Calculated properties

r2SCAN predicts that orthorhombic NiBaF₄ (space group Cmc2₁) has a magnetic moment per atom of 0.00 μB per atom.
r2SCAN gives hexagonal V₂LuB₆ (space group P6/mmm) a magnetic moment per atom of 0.00 μB per atom.